DFT results

Within r²SCAN+rVV10, CaMnIn₄Se₈ (R3m, No. 160) is found to have a Mn–Se nearest-neighbor distance of 2.64 Å, an In–Se nearest-neighbor distance of 2.66 Å and a Ca–Se nearest-neighbor distance of 2.71 Å.

C₁₂H₁₂Br₂CuN₂O₃ (P1̄, No. 2) was studied in r²SCAN+rVV10, where its H–O nearest-neighbor distance equals 0.98 Å, its H–C nearest-neighbor distance equals 1.08 Å, its N–C nearest-neighbor distance equals 1.34 Å, its shortest C–C distance equals 1.38 Å, its C–O nearest-neighbor distance equals 1.39 Å and its C–Br nearest-neighbor distance equals 1.89 Å.